DFT results

- α-cristobalite SiO2(101) with 4.9 single silanols per nm², etch step (*NH)(*O)2SiF + HF(g) + H2O(g) → (*O)2SiF2···*NH2 + H2O(g) (HF adding across the Si-N back bond, with H2O as the proton's relay; NH in place of one of the site's O neighbours), 1.63 nm² cell: ωB97M-V//r2SCAN+rVV10 (remark: r2SCAN+rVV10 missed its lab check on barriers) activation barrier (from the adsorbed state) 0.95 eV, transition-state energy (relative to the separated reactants) -0.15 eV, reverse barrier (from the adsorbed products) 0.81 eV
- amorphous Si3N4 with surface densities of 4.3 NH2 and 4.3 NH per nm², reaction Ru(dmbd)(CO)3 → Ru(dmbd)(CO)2* + CO (Ru(dmbd)(CO)3 = tricarbonyl(2,3-dimethylbutadiene)ruthenium), lateral cell area: 1.16 nm²: r2SCAN+rVV10 (remark: this method missed its lab check on barriers; its edge-sharing tetrahedra may be unusually reactive; one patch of a glass that a learned potential made; the slab has a lower form) activation barrier (from the adsorbed state) 1.78 eV, transition-state energy (relative to the separated reactants) 1.00 eV
- H-terminated Si(001)-(2×1) stepped surface whose SB step edges are not rebonded, reaction H* + H* → H2(g) (recombinative desorption) at two neighbouring atoms of a step's edge (Ge-H and Ge-H), 4.73 nm² slab cell: RPBE//r2SCAN+rVV10 (remark: r2SCAN+rVV10 missed its lab check on barriers; a spin crossing wasn't calculated; a state with two lone dangling bonds may have a lower, spin-polarized form) activation barrier 1.65 eV, reverse barrier (from the adsorbed products) 0.11 eV
- Si(111) whose top-layer Si atoms each carry one F, etch step (*Si)SiF3 + HF(g) → *SiH + SiF4(g) (HF breaking the last Si-Si back bond; once the site has reacted with 2 F2), lateral cell area of 1.15 nm²: rev-vdW-DF2//r2SCAN+rVV10 (remark: r2SCAN+rVV10 missed its lab check on barriers; a lower path may exist; an adsorbed atom starts beneath the surface) activation barrier (from the adsorbed state) 1.51 eV, transition-state energy (relative to the separated reactants) 1.34 eV, reverse barrier (from the adsorbed products) 3.46 eV, overall barrier (largest rise from any state to a later one, desorption included) 1.51 eV
- amorphous Al2O3 with 7.2 OH per nm², reaction OH* + tBuCOOH → O2CtBu* + H2O (tBuCOOH = pivalic acid), 1.11 nm² cell: HSE06-D3(BJ)//r2SCAN+rVV10 (remark: r2SCAN+rVV10 missed its lab check on barriers; includes a surface proton's move; one patch of a glass that a learned potential made; the slab has a lower form) activation barrier (from the adsorbed state) 0.37 eV
- H-covered Ge(111), reaction Si3H8(g) + H* → SiH3* + Si2H6(g) (exchange with a surface group; the two bonds swap partners) at a surface Ge atom, 1.25 nm² slab cell: ωB97M-V//r2SCAN+rVV10 with a CCSD(T) cluster correction (remark: not checked against measurements) activation barrier (from the adsorbed state) 2.41 eV, transition-state energy (relative to the separated reactants) 2.01 eV, reverse barrier (from the adsorbed products) 2.71 eV, overall barrier (largest rise from any state to a later one, desorption included) 2.41 eV
- amorphous HfO2 surface bearing 6.7 OH per square nanometre, etch step *Hf + *OH + HF(g) + H2O(g) → *Hf-F + H2O(g) + H2O(g) (HF turning OH into H2O, with H2O as the proton's relay), lateral cell area of 1.19 nm²: rev-vdW-DF2//r2SCAN+rVV10 (remark: not checked against measurements; one patch of a glass that a learned potential made; the barrier may be largely the molecule's release from another site) activation barrier (from the adsorbed state) 0.37 eV, transition-state energy (relative to the separated reactants) -1.17 eV, reverse barrier (from the adsorbed products) 0.39 eV
- otherwise bare GaN(11-20), reaction C2H5* + H* → C2H6(g) (recombinative desorption) at two bonded surface atoms (Ga-C2H5 and N-H), 1.14 nm² slab cell: RPBE//r2SCAN+rVV10 (remark: r2SCAN+rVV10 missed its lab check on barriers) activation barrier 1.97 eV, reverse barrier (from the adsorbed products) 1.53 eV
- otherwise clean Si(001)-(2×1) with one subsurface C atom directly below the reaction site, reaction H* + H* → H2(g) (recombinative desorption) at the two atoms of one dimer (Si-H and Si-H), 2.36 nm² slab cell: HSE06-D3(BJ)//r2SCAN+rVV10 (remark: r2SCAN+rVV10 missed its lab check on barriers; a lower path may exist) activation barrier 2.60 eV, reverse barrier (from the adsorbed products) 0.42 eV
- clean TiN(100), reaction Ru(PhEt)(Et-chd) → Ru(PhEt)* + Et-chd* (Ru(PhEt)(Et-chd) = (1-ethyl-1,4-cyclohexadiene)(ethylbenzene)ruthenium) at a full inhibitor layer of aniline (bound by aniline → C6H6N* + ½ H2; 4.5 per nm²), less one molecule per cell,, lateral cell area: 1.78 nm²: rev-vdW-DF2//r2SCAN+rVV10 (remark: not checked against measurements; a higher saddle may lie on the way; from a constrained structure, not a true saddle; its electronic state is in doubt) activation barrier (from the adsorbed state) 2.72 eV